First-principles data

Compound	Space group	Theory	Result
HgGeS	P3m1, No. 156	PBEsol	D_calc 7.674 g/cm³; average nearest-neighbor distance 2.658 Å; ⟨d⟩ from the Ge site to its 6 NNs 2.739 Å
CuSeO3	P21/m, No. 11	PBEsol	D_calc 5.632 g/cm³; average nearest-neighbor distance 1.870 Å; a 5.065 Å; b-axis lattice constant 7.376 Å; cell length c 6.091 Å; β angle of the conventional unit cell 99.09 °
Y2AsTe	R-3m, No. 166	r2SCAN	D_calc 5.853 g/cm³; average nearest-neighbor distance 2.938 Å; a 4.200 Å; cell length c 21.20 Å; ⟨d⟩ from the Y site to its 6 NNs 3.006 Å
Rb4CsI4Cl	Immm, No. 71	HSE06	D_calc 3.383 g/cm³; average nearest-neighbor distance 3.631 Å; a 5.194 Å; b-axis lattice constant 7.357 Å; cell length c 26.15 Å; mean nearest-neighbour (NN) distance of iodine for a coordination number of 6 3.722 Å